{"compound": "MnFe5Co2", "space_group": "I4/mmm, no. 139", "method": "MEAM (force field)", "elastic constant C44 [GPa]": 136.9, "Poisson's ratio (Hill average)": 0.325, "longitudinal speed of sound in a polycrystal [km/s]": 6.073, "transverse speed of sound in a polycrystal [km/s]": 3.091, "elastic Debye temperature [K]": 454.4}
{"compound": "AlGaPbBr6", "space_group": "R3, no. 146", "system": "uniaxial strain ε = +0.5% along [11-20]", "method": "r2SCAN+D3(BJ)", "mean transverse strain [%]": -0.141}